Computed values

- non-crystalline InGaZnO4 formed by cooling at 270 kelvin per picosecond, O atom (bonded to 2 In, 1 Ga and 1 Zn at 1.88 to 2.21 Å), defect-free, melt-quenched sample 8: r2SCAN with semicore states (remark: such values missed their lab check; a learned potential made the glass) ¹⁷O QCC (C_Q) -3.31 MHz
- elementary step CH3NH* + * → CH3* + NH* on Co(0001): r2SCAN+rVV10//rev-vdW-DF2 (remark: not checked against measurements) surface reaction energy ΔE, each adsorbate in its own cell -0.54 eV